Relaxed structures from a DFT study of the reaction Ni(CH2CHCH2)(Cp)* + H* → Ni(Cp)* + CH3CHCH2* on Si-terminated NiSi2(111) precovered with 5.2 H per nm²

They can include metastable forms and reference structures, such as a clean host or a free molecule. Learned potentials proposed many of the starting structures, and made any amorphous part.

A slab (H6Ni36Si72), relaxed in rev-vdW-DF2 with the first 54 atoms held:
114
Lattice="11.5344 0 0 -5.7672 9.9891 0 0 0 30" pbc="T T F"
Si 0 2.22 6
Si 3.845 2.22 6
Si 7.69 2.22 6
Si -1.922 5.55 6
Si 1.922 5.55 6
Si 5.767 5.55 6
Si -3.845 8.879 6
Si 0 8.879 6
Si 3.845 8.879 6
Ni 1.922 1.11 6.785
Ni 5.767 1.11 6.785
Ni 9.612 1.11 6.785
Ni 0 4.44 6.785
Ni 3.845 4.44 6.785
Ni 7.69 4.44 6.785
Ni -1.922 7.769 6.785
Ni 1.922 7.769 6.785
Ni 5.767 7.769 6.785
Si 0 0 7.57
Si 3.845 0 7.57
Si 7.69 0 7.57
Si -1.922 3.33 7.57
Si 1.922 3.33 7.57
Si 5.767 3.33 7.57
Si -3.845 6.659 7.57
Si 0 6.659 7.57
Si 3.845 6.659 7.57
Si 1.922 1.11 9.139
Si 5.767 1.11 9.139
Si 9.612 1.11 9.139
Si 0 4.44 9.139
Si 3.845 4.44 9.139
Si 7.69 4.44 9.139
Si -1.922 7.769 9.139
Si 1.922 7.769 9.139
Si 5.767 7.769 9.139
Ni 0 0 9.924
Ni 3.845 0 9.924
Ni 7.69 0 9.924
Ni -1.922 3.33 9.924
Ni 1.922 3.33 9.924
Ni 5.767 3.33 9.924
Ni -3.845 6.659 9.924
Ni 0 6.659 9.924
Ni 3.845 6.659 9.924
Si 0 2.22 10.709
Si 3.845 2.22 10.709
Si 7.69 2.22 10.709
Si -1.922 5.55 10.709
Si 1.922 5.55 10.709
Si 5.767 5.55 10.709
Si -3.845 8.879 10.709
Si 0 8.879 10.709
Si 3.845 8.879 10.709
Si -1.889 3.314 12.288
Si 1.954 3.317 12.277
Si 5.798 3.312 12.286
Si -3.815 6.643 12.297
Si 0.032 6.641 12.279
Si 3.872 6.639 12.277
Si -5.736 9.971 12.295
Si -1.893 9.971 12.297
Si 1.953 9.968 12.288
Ni 0.037 2.213 13.04
Ni 3.877 2.213 13.039
Ni -1.879 5.529 13.04
Ni 1.955 5.531 13.038
Ni 5.789 5.526 13.039
Ni 0.039 8.852 13.04
Ni 3.869 8.851 13.04
Ni 7.724 2.2 13.05
Ni -3.813 8.861 13.07
Si 1.958 1.098 13.815
Si 5.795 1.086 13.785
Si 9.655 1.086 13.785
Si 0.042 4.424 13.85
Si 7.724 4.428 13.786
Si -1.883 7.747 13.818
Si 1.957 7.742 13.85
Si 5.796 7.745 13.815
Si 3.872 4.424 13.851
Si 1.978 5.518 15.427
Si 0.053 2.197 15.477
Si 3.903 2.194 15.479
Si 7.746 2.187 15.52
Si -1.863 5.513 15.479
Si 5.819 5.512 15.479
Si -3.789 8.847 15.536
Si 0.061 8.846 15.479
Si 3.892 8.845 15.478
Ni 5.819 1.074 16.025
Ni 9.672 1.075 16.026
Ni 7.747 4.412 16.025
Ni 1.978 1.094 16.073
Ni 0.068 4.416 16.133
Ni 3.89 4.414 16.134
Ni -1.854 7.729 16.077
Ni 1.976 7.723 16.133
Ni 5.809 7.729 16.074
Si -1.881 3.288 16.904
Si 1.978 3.29 16.91
Si 5.84 3.288 16.906
Si -3.791 6.617 16.904
Si 0.048 6.632 16.903
Si 3.906 6.631 16.91
Si -5.719 9.961 16.9
Si -1.859 9.963 16.903
Si 1.979 9.974 16.903
H 7.743 0.043 18.406
H 5.878 3.264 18.409
H 9.604 3.261 18.407
H -3.8 6.639 18.408
H -5.707 9.955 18.404
H -1.882 9.96 18.407
